At the rev-vdW-DF2 level, the band of the Mo-Cl stretch of Cl bonded to Mo (mixed with the skeletal bend at Mo bonded to Cl, Ge and two O; one mode per cell) at the reacting site after the step Ge-H* + MoO2Cl2 → Ge-MoO2Cl* + HCl on H/Ge(111) at 1 ML coverage (one H atop each surface Ge) (1.2 nm² cell) (remark: the product may have lower forms) shows a d$_{avg}$ of the bonds involved in the stretching mode of 2.265 angstrom.
According to r²SCAN+rVV10, a surface O atom (bonded to 2 Zr, and to Zn of the adsorbate; level with the adsorbate-free surface's top heavy atom) beside intact adsorbed ZnEt2 on bare m-ZrO$_{2}$(-111) surface (coverage 0.75 per nm²) has an O-Zr bond length (min) of 2.00 angstrom, a max. O-Zr bond distance of 2.07 angstrom and an oxygen–zinc bond distance to the adsorbate of 2.09 angstrom.